Simulation summary

Compound	System	Functional	Remark	Free-surface segregation energy from a substitutional site in bulk Al (negative if bound) (solute on the TiN fracture surface) [eV]
gallium at the coincidence-lattice interface of aluminum (111) with the titanium-terminated (111) face of TiN	one solute atom per 0.90 nm², matched at 13:12 surface cells, rotated by 16.1°, TiN strained by -1.7% and -1.7%	r²SCAN	not checked against measurements; an idealized interface, with no sites tried inside the TiN; the fracture surfaces are metastable; the conductor would break within itself first	-0.70